1. monoclinic HfO2 (P21/c), C on O's site next to interstitial Li, charge 0, spin 1/2, on the O site with 4 Hf at a mean 2.20 Å, about C1 symmetry, nucleus: O with 4 Hf at 2.15 to 2.22 Å, 2.71 Å from the atom with the most spin: PBEsol on HSE06 geometries isotropic hyperfine parameter a for ¹⁷O -5.21 MHz, uniaxial hyperfine constant b of the oxygen-17 nucleus (A∥ = a + 2b) -4.37 MHz, CQ(¹⁷O) -0.62 MHz, Voronoi spin population of the atom 0.027 electrons
2. sapphire (Al2O3), Zn-F pair (Zn_{Al}–F_{O}), charge -1, spin 1/2, about C1 symmetry, nucleus: O with 4 Al at 1.85 to 2.02 Å, 3.1 Å from the atom with the most spin: r2SCAN on HSE06 geometries (remark: this charge is never the stable one; in a test radical the isotropic part was over 25% off the all-electron value) isotropic hyperfine parameter a for ¹⁷O -114 MHz, uniaxial hyperfine constant b of the oxygen-17 nucleus (A∥ = a + 2b) -6.60 MHz